First-principles data

* CrTi2HfN4 in R3m: MACE-MPA-0 (machine-learned potential) atomic volume 9.9 Å³/atom
* Cu2 Hg1 Pb1 Se2 Te2 in No. 5, on the lattice of Cu2HgGeSe2Te2: HSE06 computed band gap Eg 0.00 eV